We ran r²SCAN+rVV10 on C8H17ClF2N3O2P (space group P-1, triclinic) and found that its effective mass of electrons at an angle of 13° to the crystallographic a axis is 20 m_e and its me* (13° from c*) is 32 m_e.

When Li2MgCdBi2 (space group P-4m2, tetragonal) is calculated with r²SCAN+rVV10, the electron eff. mass (ab plane) is 0.028 m_e and the conduction-band effective mass along c is 0.040 m_e.